rutile SnO2 (space group P42/mnm), start: r²SCAN | GW (G₀W₀@r2SCAN) | calculated E_gap 3.41 eV; vs experimental value: band gap 3.5 eV (rutile)
ZnIn2GeN4 (space group Pmn21) | HSE06 | calculated E_gap 1.70 eV
ScNb2O6 (space group P21/c) | HSE06 | calculated E_gap 1.57 eV
NdHfSbO6 (space group P312) | HSE06 (remark: 4f levels left out) | calculated E_gap 5.18 eV
MgHgTe2 (space group R3m) | HSEsol | calculated E_gap 0.98 eV
CuBe31O32 (space group Fmm2) | HSE06 | calculated E_gap 3.45 eV
MoCoGe (space group Pnma) | HSE06 | calculated E_gap 0.00 eV
InGa2AlO6 (space group C2/c) | DD-RSH-CAM with spin-orbit coupling | calculated E_gap 5.43 eV